Simulation summary

dried amorphous SiO2, with strained, exposed Si and 1.4 free OH per nm², C atom (bonded to 3 H and C; 0.4 Å below the adsorbate-free surface's top heavy atom; one of 2 alike) of intact adsorbed AlEt3, coverage 0.69 per nm² by PBEsol ΔSCF on r2SCAN+rVV10 geometries (remark: not checked against measurements; one small patch, and a learned potential made the glass; the surface is metastable, as it has a lower form; at best metastable, as a reacted form is lower) → C 1s core-level shift with respect to C bound to 3 H and one C in gas-phase triethylaluminum -0.83 eV
nitrided SiO2 on the polar faces of 4H-SiC, C atom (bonded to 1 O at 1.43 Å and 3 Si at 1.91 to 1.95 Å; 3.1 Å from the defect's centre; 0.8 Å into the 4H-SiC from the interface at the C face (000-1) of 4H-SiC) at interstitial H (charge +1; 0.1 Å into the amorphous SiO2 from the interface at the C face (000-1) of 4H-SiC) in a stack by HSE06 ΔSCF (remark: atoms' shifts narrowly missed their lab check; one small model of the interface) → C 1s binding energy shift with respect to the average in the interior of defect-free 4H-SiC 2.89 eV